Computed values

At the HSE06 level, a neutral indium monovacancy (VIn) in WPt9In2 [No. 123] (24-atom simulation cell, with respect to the elemental phases) (remark: doubtful: it includes the strain energy of another functional's geometry) shows a formation energy of 3.18 eV.
According to SevenNet-0 (machine-learned potential), the (110) surface plane of TaO2 [No. 88] (10.2 Å thick film) has a surface energy of 0.89 J/m².
At the LDA level, a (100) film of BaRuIrAs2 (~8 Å thick, outermost Ru replaced by Co) shows a net magnetic moment of 0.06 μB per atom.
At the HSE06 level, Sc4CSeS2 [No. 139] shows a calculated band gap of 0.00 eV.
At the r2SCAN+D3(BJ) level, the neutral copper interstitial (Cu(i)) in AgSe2O5 [No. 2] (32-atom simulation cell, with respect to the elemental phases) (remark: doubtful: it includes the strain energy of another functional's geometry) shows a formation energy of -0.35 eV.
At the PBEsol level, silver replacing magnesium (AgMg) (12-fold site) in Mg9LaGa3 [No. 2] (substituted fraction x = 1/18) shows a density of states within about 0.4 eV of the Fermi level of 0.393 states/eV per atom.
According to HSE06, selenium replacing sulfur (SeS) in Ag3SF2 [No. 12] (substituted fraction x = 1/5) has a substitution energy of -0.22 eV.
According to r2SCAN, Ni6InGaN [F-43m] has a density of 8.970 g/cm³, a mean distance to the nearest neighbour of 2.044 Å, a lattice constant a of 7.416 Å, a mean distance from In to its 12 nearest neighbours of 2.622 Å and a mean distance from Ga to its 12 nearest neighbours of 2.622 Å.
At the HSE06 level, Ga3SiCP3 [No. 6] shows a calculated band gap of 0.95 eV.
According to r2SCAN, the (100) surface plane of LaPt3Sb [No. 107] (10.4 Å thick film) has a density of states within about 0.2 eV of the Fermi level of 0.488 states/eV per atom.
At the PBEsol level, YGaSe2 [No. 166] shows a volume of 25.0 Å³ per atom.
At the HSE06 level, Ge substituting for Si in ZrCo3Si2 [P6/mmm] (1 in 12) shows a substitution energy of 0.97 eV.
According to PET-MAD-S 1.6 (machine-learned potential), the (10-10) surface plane of InGa3Al2N6 [No. 157] (9.6 Å thick film) has a surface energy of 2.11 J/m².
At the r2SCAN level, the (110) surface plane of Cs2RuCl6 [No. 225] (14.3 Å thick film) shows a mean distance to the nearest neighbour of 2.616 Å, a distance between the film's outermost nuclei of 14.15 Å and a shortest distance between two atoms of 2.313 Å.
According to r2SCAN, the (110) surface of Y2CuO4 [Cmce] (7.4 Å film) has a mean distance to the nearest neighbour of 1.998 Å, a distance between the film's outermost nuclei of 6.548 Å and a shortest distance between two atoms of 1.800 Å.
At the MACE-MPA-0 (machine-learned potential) level, ZrInSn2 [No. 123] shows a lowest optical phonon at the zone centre (negative if imaginary) of 77.58 cm⁻¹.